| compound | space group | functional | remark | result |
|---|---|---|---|---|
| orthorhombic Hf2SnTiO8 | Cmm2 | revPBE0 | - | V/N 12.0 Å³ per atom |
| tetragonal TaAgAl | I4mm | PBEsol | - | lowest optical-branch frequency at the BZ center (negative for an imaginary mode) 96.81 1/cm; 300 K lattice-scattering resistivity in the basal plane 23.59 micro-ohm cm; phonon contribution to the c-axis resistivity at 300 K 58.23 micro-ohm cm; EPC constant λ 0.573; electron MFP at 300 K 7.233 nm |
| monoclinic FeAlO4 | P21/c | PBEsol | not the ground state | average DOS within approximately ±0.4 eV of the Fermi level 0.324 states/eV per atom; spin polarization near E_F -14.27 %; G_VRH 115.8 GPa; modulus of elasticity (Hill average) 296.3 GPa; highest spin moment of any atom 2.011 μ_B; Poisson's ratio (Voigt–Reuss–Hill average) 0.279 |
| Hg2OTe | Cm | MACE-MPA-0 (machine-learned potential) | - | G_VRH 9.25 GPa; modulus of elasticity (Hill average) 25.88 GPa; highest Gamma-point phonon wavenumber of the calculated cell 373.4 1/cm; Poisson's ratio (Voigt–Reuss–Hill average) 0.400; polycrystalline P-wave velocity 2.511 km/s; polycrystalline transverse sound velocity 1.027 km/s |